When Hf4Zr3Al in P-6m2 is calculated with SevenNet-0 (machine-learned potential), the formation energy is -0.1 eV per atom.
We ran SevenNet-l3i5+D3(BJ) (machine-learned potential) on Ba2ZrTiO6 in Fm-3m and found that its formation energy is -3.3 eV per atom.
When a 2D sheet of Bi3SbTe6 in Pm (1-layer) is calculated with r2SCAN+rVV10, the formation energy is -0.2 eV per atom.
We ran PET-MAD-S 1.6 (machine-learned potential) on InGaAl2N4 in P3m1 and found that its formation energy is -0.9 eV per atom.
When NaCaHSiO4 in P21 is calculated with PBEsol, the formation energy is -2.5 eV per atom.
We ran PET-OMat-S+D3(BJ) (machine-learned potential) on In2GaB3N3P3 in P31m and found that its formation energy is -0.3 eV per atom.
We ran PBE on SnSiO4 in I41md (remark: doubtful: it includes the strain energy of another functional's geometry) and found that its formation energy is -1.9 eV per atom.
We ran PBE on BaSrZrMnO6 in Pmmm (remark: not the ground state) and found that its formation energy is -2.7 eV per atom.
We ran LDA on Nb3WO8 in C2/m (remark: doubtful: it includes the strain energy of another functional's geometry) and found that its formation energy is -2.9 eV per atom.
When Co2HfSi2 in I4/mmm is calculated with LDA (remark: doubtful: it includes the strain energy of another functional's geometry), the formation energy is -0.9 eV per atom.
When LuYO3 in C2/m is calculated with r²SCAN, the formation energy is -3.8 eV per atom.
When Ga2BP3 in Pm is calculated with PW91 (remark: doubtful: it includes the strain energy of another functional's geometry), the formation energy is -0.2 eV per atom.